- SiH3N(CH3)2 adsorbate on the Si-terminated (111) surface of CoSi2 precovered with 3.4 C₂H₅C₅H₄ per nm², surface cell area 1.49 nm²: r²SCAN+rVV10//rev-vdW-DF2 (remark: the same calculation in rev-vdW-DF2 missed its lab check on clean surfaces; the layer has a lower arrangement that the search missed; the clean surface's cell may differ in width; it binds differently on the clean surface) change in adsorption energy relative to the clean surface (positive = weaker binding) 0.73 eV
- substrate-free Hf0.5Zr0.5O2 film 6 cation layers thick, cut parallel to the (100) plane of the antipolar Pbca crystal, hkl relative to a 10.0 Å × 5.2 Å × 5.1 Å cell, alternating Hf and Zr cation planes, each surface covered with 1 HCl per 27 Å² cell: HSE06 on r²SCAN+rVV10 geometries (remark: not checked against measurements; sensitive to the arrangement of H; the k-mesh can miss a band edge) EA (bulk band edge, mean of both faces) 3.52 eV
- baddeleyite-type HfO2, interstitial Ag atom (Ag_i), charge +2, spin 1/2, about Ci symmetry, nucleus: Hf with 7 O at 2.02 to 2.31 Å, 3.31 Å from the atom with the most spin, mean of 2 alike: HSE06 hybrid DFT (remark: hardly checked against measurements for such a metal; the isotropic part lacks core polarization) A_iso(¹⁷⁷Hf) -3.88 MHz, axial part (A∥ − A_iso)/2 of the ¹⁷⁷Hf hyperfine tensor -0.13 MHz
- In-Ga-Zn oxide (amorphous, 2:1:3 metal atomic ratio), Zn atom (bonded to 3 O; to 4 O without the defect; 1.91 Å from the defect) at an O vacancy (charge 0; the missing O was bonded to 1 Ga and 3 Zn; nearest metals Ga at 1.6 Å, Zn at 1.7 Å, Zn at 1.9 Å, Zn at 2.4 Å and Zn at 3.4 Å): r2SCAN meta-GGA (remark: such values missed their lab check; a learned potential made the glass) ⁶⁷Zn NQCC (C_Q) 17.5 MHz, η_Q 0.19
- Nb_6 cluster supported on a MoTe2 monolayer, putative global minimum, unreacted with the surface: rev-vdW-DF2 (remark: the same calculation in r2SCAN+rVV10 missed its lab check) energy per atom above the bulk-metal reference 2.32 eV, energy cost of dividing into two surface-bound clusters with 3 and 3 atoms 4.60 eV
- SiO2(101) (α-cristobalite, 4.9 single silanols/nm²), band of the Si-O stretch of OH bonded to Si (mixed with the motion of the slab's own bonds; the lower in wavenumber of 2 such; one mode per cell) at the reacting site before the step O-HfCl3* + H2O2 → O-HfCl2(OOH)* + HCl (earlier: HfCl4 binds at O-H and loses Cl as HCl), cell area 1.6 nm²: GGA-PBEsol (remark: not checked against measurements; rough, from few k-points) I_IR per cell (in-plane, x + y) 31 km/mol
- otherwise clean Si0.25Ge0.75(001)-2×1, band of the Si-H stretch of SiH bonded to two Ge and Si (2 modes per cell) at the reacting site before the step H* + H* → H2(g) (at the two atoms of one dimer (Si-H and Si-H)), 2.5 nm² cell: GGA-PBEsol (remark: not checked against measurements) per-cell infrared absorption intensity for light polarized normal to the surface 25 km/mol
- gaseous BiPh3, name: triphenylbismuth: G0W0@ωB97X-D3(BJ)//ωB97X-D3(BJ) (remark: not checked against measurements) electron binding energy of occupied level 2, numbered downward from the highest with degenerate levels taken together 9.0 eV, electron binding energy of occupied level 3, numbered downward from the highest with degenerate levels taken together 9.2 eV, electron binding energy of occupied level 4, numbered downward from the highest with degenerate levels taken together 9.4 eV, electron binding energy of occupied level 5, numbered downward from the highest with degenerate levels taken together 10.0 eV, electron binding energy of occupied level 6, numbered downward from the highest with degenerate levels taken together 12.0 eV, electron binding energy of occupied level 7, numbered downward from the highest with degenerate levels taken together 12.5 eV
- bare rutile SnO2(110), ordered monolayer of the alcohol C10H5F17O (R-OH → RO* + H*, R = 1H,1H,2H,2H-perfluorodecyl, H* on a surface anion), 2.33 × 10¹⁴ molecules/cm², 1 per cell: r²SCAN+rVV10 on rev-vdW-DF2 geometries (remark: not checked against measurements; sensitive to the slab's thickness) energy change per molecule on reaction of the gas with the uncoated surface (negative if energy is released) -2.79 eV
- oxygen vacancy in amorphous In–Ga–Zn–O (In:Ga:Zn = 3:2:1), 174-atom model no. 8: HISS + transition-state theory with r²SCAN prefactors (remark: a learned potential made the glass; not checked against measurements) lg(D_0 / cm² s⁻¹), charge state +2, Arrhenius fit over 100–400 °C -1.0
- ZnO (P63mc) with Ge on 6.25% of the Zn sites (2.6×10²¹ cm⁻³), periodic array of neutral dopants, at the undoped r2SCAN lattice, site symmetry m, no spin-orbit coupling: LAK on r²SCAN geometries (remark: not checked against measurements) computed mean height above the valence band edge of the impurity band in the forbidden gap 0.87 eV, computed lower edge of the impurity band (IB) in the bandgap relative to E_V 0.36 eV, computed upper edge of the dopant-induced band in the gap with respect to the valence-band maximum 0.97 eV, in-gap impurity band filling 100 %, Ge character of the in-gap impurity band 26 %, contribution from the neighbours of Ge to the impurity band in the band gap 50 %
- interstitial O in amorphous In-Ga oxide (In:Ga = 3:1), at a site where it rests at charge 0 as a peroxide ion, with O bonded to Ga at 2.07 Å, In at 2.25 Å, In at 2.61 Å, and O bonded to In at 2.05 Å, In at 2.19 Å: DD-PBE0 (remark: a learned potential made the glass; not checked against measurements, and a related check on crystals missed; a single hole may be bound too weakly; one site in one model; includes a lasting rearrangement of the glass; a lower form of another sort isn't counted) effective U parameter (correlation energy) -0.46 eV
- Ga-Zn-O in the amorphous phase (Ga:Zn at. ratio 2:1), O atom (bonded to 2 Ga and 2 Zn at 1.88 to 2.24 Å), defect-free, melt-quenched sample 6: r2SCAN meta-GGA (remark: such values missed their lab check; a learned potential made the glass) oxygen-17 quadrupolar coupling C_Q -2.82 MHz, η_Q 0.39
- amorphous In-Zn oxide (In:Zn = 2:1), O atom (of a hydroxyl; neighbours Zn at 1.96 Å (which has 4 O), In at 2.30 Å (6 O), In at 2.30 Å (5 O); H at 0.975 Å; 0.98 Å from the defect) at interstitial H (charge +1; as a hydroxyl; nearest metals In at 2.6 Å, Zn at 2.6 Å, In at 2.7 Å, In at 2.7 Å and In at 3.0 Å), 1 eV broadening, energy scale calibrated to ZnO's measured peak: LAK with a full core hole on r²SCAN geometries (remark: not checked against measurements; a learned potential made the glass; includes a lasting rearrangement of the glass) absolute height of the 1st of 4 peaks in the oxygen K-edge absorption spectrum 1.37 Mb, σ_abs at O K-edge peak 2 of 4 0.74 Mb, O K-edge XANES peak cross-section (peak 3 of 4) 0.60 Mb, O K-edge absorption cross section at the 4th of 4 peaks 0.44 Mb
- the reaction Pt(CH3)3(Cp)* → Pt(CH3)2(Cp)* + CH3* on Si-terminated PtSi(011) (axes b < a < c) precovered with 5.7 Cl per nm², 1.58 nm² cell: r²SCAN+rVV10//rev-vdW-DF2 (remark: the same calculation in rev-vdW-DF2 missed its lab check on clean surfaces' barriers; the surface itself rearranges) activation barrier relative to the adsorbed reactant 1.07 eV, energy of the activated complex relative to the reactant in the gas phase 0.58 eV
- Sn cluster with 4 atoms on θ-TaN(0001), the next N sites being fully occupied by NH, unreacted on the surface: RPBE (remark: the same calculation in r2SCAN+rVV10 missed its lab check; a lower flat form between the capping groups may have been missed; an idealized termination) E(heaped or upright) − E(flat-lying) 0.32 eV